DFT results

- CoCp(CO)2 adsorbed on Si(111), with one H on each top Si atom, coverage 0.87 per nm², intact: r²SCAN+rVV10 deformation energy of the surface 0.00 eV, adsorbate deformation energy 0.00 eV, interaction energy between the deformed adsorbate and the deformed surface -0.37 eV, ΔE_c,nl on adsorption (nonlocal dispersion term) -0.30 eV